First-principles data

When AsGa4P2Sb in Pm (2 + 2 superlattice) is calculated with PET-OMAD-S (machine-learned potential), the modulus of rigidity (Hill average) is 37.17 GPa, the Young's modulus (Voigt–Reuss–Hill average) is 93.93 GPa, the Poisson's ratio from the Hill-averaged bulk and shear moduli is 0.264, the Vickers hardness (empirical model) is 5.612 GPa, the longitudinal sound velocity v_l (polycrystalline) is 4.847 km s⁻¹ and the transverse elastic wave velocity in the polycrystal is 2.747 km s⁻¹.